crystal & space group & theory & net spin moment [Bohr magnetons per atom] \\
\hline
La4MnCl5 & C2/m & r2SCAN+rVV10 & 0.18 \\
AcPuO5H & C2/c & DFT (r2SCAN) & 0.00 \\
Co2Ir6Ga & P4_2/mnm & DFT (r2SCAN) & 0.55 \\
Sr2Ca6Pt & Fm-3m & DFT (r2SCAN) & 0.12 \\